First-principles data

| formula | system | method | remark | result |
|---|---|---|---|---|
| amorphous Si<sub>3</sub>N<sub>4</sub> with 4.3 NH<sub>2</sub> and 4.3 NH per 100 Å² of surface | MoO2Cl2 adsorbed on a full inhibitor layer of CF3C2H4SH (bound by CF3C2H4SH + NH2* → C3H4SF3* + NH3; 3.4 per nm²), less one molecule per cell,, 1.16 nm² supercell, gas pressure 10 Pa | transition-state theory on optB88-vdW//r2SCAN+rVV10 | not checked against measurements; one patch of a glass that a learned potential made; the reference layer relaxed to a lower form; the slab has a lower form; with estimated vibrations | log10(θ) at adsorption-desorption equilibrium for the intact molecule, 400 °C, reactions ignored -7.3 |
| amorphous Ta<sub>2</sub>O<sub>5</sub> with 4.7×10¹⁴ OH/cm² | tetrakis(dimethylamido)hafnium adsorbed on a full inhibitor layer of trimethoxy(propyl)silane (bound by Si(nPr)(OMe)3 + H* → SiC5H13O2* + CH4O; 1.6 per nm²), 1.27 nm² supercell, gas pressure 10 Pa | transition-state theory on r2SCAN+rVV10 | not checked against measurements; one patch of a glass that a learned potential made; the slab has a lower form; with estimated vibrations | log10(θ) at adsorption-desorption equilibrium for the intact molecule, 250 °C, reactions ignored -7.4 |
| clean TiN(100) | MoCl5 adsorbed on a full inhibitor layer of pivalic acid (bound by tBuCOOH → C5H9O2* + ½ H2; 3.9 per nm²), 1.78 nm² supercell, gas pressure 10 Pa | transition-state theory on optB88-vdW//r2SCAN+rVV10 | not checked against measurements; each molecule is taken to wait as the bound ion; the adsorbed precursor is ionized, so this holds only at about one per cell; the reference layer relaxed to a lower form; with estimated vibrations | log10(θ) at adsorption-desorption equilibrium for the intact molecule, 400 °C, reactions ignored -2.9 |
| Cu<sub>2</sub>O(100) with 5.6 bridging OH per 100 Å² (model for the native oxide on copper) | bis(ethylcyclopentadienyl)ruthenium adsorbed on a full inhibitor layer of butylphosphonic acid (bound by BuPO3H2 + OH* → PC4H10O3* + H2O; 5.6 per nm²), 1.43 nm² supercell, gas pressure 10 Pa | transition-state theory on r2SCAN+rVV10 | not checked against measurements; crowded by its periodic images; with estimated vibrations | log10(θ) at adsorption-desorption equilibrium for the intact molecule, 250 °C, reactions ignored -10.4 |